With HSE, we obtain for Rb5Sc3Sb2Se10 (space group C2/m, no. 12) a theoretical energy gap of 2.05 eV.